Computed values

r²SCAN on HSE06 geometries run on alpha-alumina in R-3c, vacancy-zinc pair (V_{Al}–Zn_{Al}), charge -2, spin 1, about C1 symmetry, nucleus: O with 4 Al at 1.85 to 2.08 Å, 2.29 Å from the atom with the most spin (remark: in a test radical the isotropic part was over 25% off the all-electron value) finished: Fermi contact hyperfine coupling a_iso of ¹⁷O = -18.4 MHz, electron–nuclear dipolar coupling constant T for ¹⁷O (A∥ = A_iso + 2T) = -11.5 MHz